crystal  symmetry  case  method  remark  result
clean Si(001)-2×1, with its top two layers of Ge  -  band of the wag of AsH2 bonded to Ge (one mode per cell) at the reacting site after the step AsH3(g) → AsH2* + H* (at the two atoms of one dimer (bare Ge and bare Ge)), 2.4 nm² cell  DFT-PBEsol  the product may have lower forms  harmonic frequency 558 1/cm
InGaZnO4  P2/m  Al on Ga's site next to interstitial O, Ga and Zn ordered in rows, charge -2, C1 symmetry, further mode above the host's phonon bands: the 3rd highest of 4, largest on an O with 1 Ga, 2 Zn and 1 In as neighbours  DFT (r2SCAN)  the structure may be metastable in r2SCAN  harmonic vibrational frequency 746 1/cm
(101)-oriented alpha-cristobalite SiO₂ with 4.9 Q3 Si-OH surface sites per nm²  -  band of the C-H stretch of CH3 bonded to N (the lower in wavenumber of 2 such; 4 modes per cell) at the reacting site after the step O-SiMe3* + Sn(NMe2)4 → O-Sn(NMe2)3* + SiMe3(NMe2) (earlier: SiMe3(NMe2) binds at O-H and loses NMe2 as HNMe2), 1.6 nm² cell  rev-vdW-DF2  such values missed their lab check in r2SCAN+rVV10; the product may have lower forms  intensity-weighted band center in the harmonic approximation 2860 1/cm
clean Ru(0001) surface  -  band of the antisymmetric Ru-B stretch of B bonded to three Ru (the lower in wavenumber of 2 such; one mode per cell) at the reacting site after the step BH3 → BH2* + H*, 1.0 nm² cell  DFT-PBEsol  such values missed their lab check in r2SCAN+rVV10; the product may have lower forms  harmonic frequency 408 1/cm